Simulation summary

Crystal, Symmetry, Case, Method, Result
CoNi2Si6, "Immm, orthorhombic", "(100)-oriented surface, film thickness 7.6 Å", r2SCAN, density of states within about 0.2 eV of the Fermi energy 0.259 states/eV per atom
WMoS2Se2, Cm, "sheet, 5 layers", PBE+D3(BJ), electron affinity χ 4.12 eV
SnSi4Ge5, "Cm, monoclinic", "neutral Sn(Si) defect (site 4 of 4), vs. pure elements, 30 atoms/cell", r2SCAN, formation enthalpy 0.22 eV
NiCuAl2, P2/m, -, r2SCAN, density of states within about 0.4 eV of the Fermi energy 0.345 states/eV per atom
TiSi2O6, "C2, monoclinic", -, rigid-ion Morse (force field), volume per atom 14.4 Å3/atom
TaTiO4, "Cmmm, orthorhombic", -, r2SCAN, density of states within about 0.4 eV of the Fermi energy 0.438 states/eV per atom; spin polarization P close to the Fermi level 68.77 %; largest local spin magnetic moment μ_spin 0.574 μ_B
AuIn, "Pm, monoclinic", -, r2SCAN, density 11.93 g cm⁻³; average nearest-neighbor distance ⟨d_NN⟩ 2.798 Å; cell length a 6.893 Å; unit cell dimension b 3.893 Å; lattice parameter c 8.506 Å; lattice angle β of the conventional cell 108.1 degrees
Cd4SSe3, Cm, "Te substituting for Se (site 1 of 3), 1 in 12", HSE03, computed largest eigenvalue gap in the neighborhood of the Fermi level 1.367 eV; computed electronic gap between occupied and empty levels 1.367 eV